Calculations on a neutral Ga-on-Al antisite (site 3 of 3) in Ga3Al3As4Sb2 (P3m1) (48-atom cell, from the pure elements) with DFT-LDA (remark: doubtful: it includes the strain energy of another functional's geometry) yield a defect formation energy of 0.06 eV.
Calculations on a neutral Y vacancy in a sheet of YSiTe3 (40-atom cell, from the pure elements) with GGA-PBEsol (remark: doubtful) yield a defect formation energy of 6.30 eV.